Simulation summary

When I_{P} in indium monophosphide (InP) is calculated with HSE06 hybrid DFT, the nearest-neighbour I–In distance, charge state +2 is 2.95 Å and the I dopant offset from the lattice site at q = +2 is 0.03 Å.